{"compound": "MgZnPbSnS4", "space_group": "P2/m, no. 10", "method": "rMS-RPBEl", "remark": "doubtful: it includes the strain energy of another functional's geometry", "E_mix (ref. Mg2PbSnS4 and Zn2PbSnS4, both P2/m) [meV/atom]": 5.806}